crystal	functional	closest Ti(ads)–N(surf) contact [angstrom]	minimum Ti-Ti bond length between adsorbate and surface [angstrom]	closest F(ads)–Ti(surf) contact [angstrom]	closest N(ads)–Ti(surf) contact [angstrom]	longest Ti–F bond in the adsorbed species [angstrom]	internal Ti-N bond length of the adsorbate [angstrom]
TiNF3 adsorbed on TiN(100) exposing both N and Ti atoms	rev-vdW-DF2	1.95	2.75	2.01	1.83	2.12	1.77